* tetragonal SrCd₄ in I4/mmm, No. 139: rev-vdW-DF2 density of states within about 0.2 eV of the Fermi level 0.524 states/eV per atom
* cubic Mg₃GaO in Pm-3m, No. 221: r2SCAN density of states within about 0.2 eV of the Fermi level 0.262 states/eV per atom, Drude plasma energy (mean over directions) 6.012 eV, resistivity times mean free path, ρλ (mean over directions) 12.68 10⁻¹⁶ Ω m²
* tetragonal W₃As₄ in I4/mmm, No. 139: TM density of states within about 0.2 eV of the Fermi level 0.581 states/eV per atom
* orthorhombic LaInSi in Pmmm, No. 47: r2SCAN+D3(BJ) density of states within about 0.2 eV of the Fermi level 0.347 states/eV per atom
* tetragonal Ti₄TaRu₃Al₂ in P4mm, No. 99: AM05 density of states within about 0.2 eV of the Fermi level 0.968 states/eV per atom
* rhombohedral LaScSe₂ in R3m, No. 160, on the lattice of YScSe2: HISS density of states within about 0.2 eV of the Fermi level 0.223 states/eV per atom, mean Fermi velocity 3.805 10⁵ m/s
* B19 WIr in Pmma, No. 51, +1.6% biaxial strain in the (001) plane, other dimensions held: PBEsol density of states within about 0.2 eV of the Fermi level 0.617 states/eV per atom, mean Fermi velocity 5.765 10⁵ m/s, energy relative to the unstrained cell 19.82 meV/atom, mean in-plane stress, positive in tension 13.12 GPa
* monoclinic K₃BiSe₄ in C2/m, No. 12, on the lattice of Ag3BiSe4: rev-vdW-DF2 density of states within about 0.2 eV of the Fermi level 0.731 states/eV per atom